Q: What does HSE give for an In vacancy in the interface region of Al2O3 on In-terminated InP(001) (9.4 Å into the InP from interface 2, the lower cation-terminated (001) face of InP against Al2O3, at a site bonded to 4 P) (remark: one site in one model; shallow levels aren't counted; the defect moves or rebonds away from this site)?
A: The q(E_F = E_VBM), InP is 1 e and the charge state with the lowest formation energy for E_F at the CBM of InP is -3 e.

Q: What does r²SCAN+rVV10 give for P at the coincidence interface of Rh(111) with two sheets of graphene (substituting on the most compressed Rh site, one solute atom per 0.81 nm², matched at 13:16 surface cells, rotated by 13.9°, graphene strained by -1.6% and -1.6%) (remark: not checked against measurements; an idealized interface, with no sites tried inside the graphene)?
A: The solute binding energy relative to a substitutional site in bulk Rh, negative if bound is -0.21 eV.

Task: estimate the PBEsol ΔSCF on r²SCAN+rVV10 geometries result for a C atom (in C5H7O2; bonded to 3 H and C; one of 2 alike) of reacted acetylacetone (enol) (split into C5H7O2 (on Zn) and H (on O)) on clean wz-ZnO(10-10) surface (surface concentration Γ = 0.75 nm⁻²) (remark: other products may be lower).
Answer: C 1s binding energy (referenced to the vacuum level of the adsorbate-free surface, calibrated to one measured line) 290.18 eV

Task: estimate the r²SCAN result for an O atom (bonded to 1 Ga and 2 Zn at 1.83 to 1.92 Å) in a-InGaZnO (In:Ga:Zn = 1:3:2) (undefected host, quenched structure no. 6) (remark: such values missed their lab check; a learned potential made the glass).
Answer: ¹⁷O quadrupolar coupling constant C_Q 4.28 MHz and quadrupolar asymmetry 0.81

Q: What does HSE give for the P–As complex (P_N–As_N) in gallium(III) nitride (most stable geometry for each charge state) (remark: not checked against measurements)?
A: The lowest principal value of the force dipole tensor at defect charge q = +2, Fermi level at the top of the valence band (positive when it dilates the crystal) is 20.8 eV, the elastic dipole tensor, middle principal component, q = +2, E_F at VBM, positive if the defect expands the lattice is 43.4 eV and the maximum principal elastic dipole, charge +2, E_F − E_VBM = 0 (positive for expansion) is 46.6 eV.

Task: estimate the HSE06 ΔSCF on r²SCAN+rVV10 geometries result for a C atom (in a molecule with no bond to the surface; bonded to 3 H and C; one of 6 alike) of intact adsorbed W(NtBu)2(NMe2)2 on (101)-oriented α-cristobalite SiO2 with surface concentrations of 2.4 × 10¹⁴ OSi(CH3)3/cm² and 2.4 × 10¹⁴ OH/cm² (surface concentration Γ = 0.61 nm⁻²) (remark: its lab check passed, but had no case like this; one of several forms of this termination).
Answer: C 1s binding energy (referenced to the vacuum level of the adsorbate-free surface, calibrated to one measured line) 289.26 eV

Q: What does HSE give for interstitial P in zincblende silicon carbide (q = +1) (remark: from a small supercell, whose images affect the defect strongly)?
A: The P–Si distance (4th nearest Si atom) is 2.31 Å and the bond-stretching force constant k between P and its 4th closest Si atom is 6.0 eV/Å².

Q: What does GGA-PBEsol give for the band of the Si-N stretch of NH2 bonded to Si (2 modes per cell) at the reacting site before the step N-H* + SiMe2(NMe2)2 → N-SiMe2(NMe2)* + HNMe2 on β-Si3N4(0001) surface terminated with 6.0 NH2 and 6.0 NH per nm² (in-plane cell area of 1.5 nm²) (remark: such values missed their lab check in r2SCAN+rVV10)?
A: The ω_harm (intensity-weighted mean) is 826 cm^-1.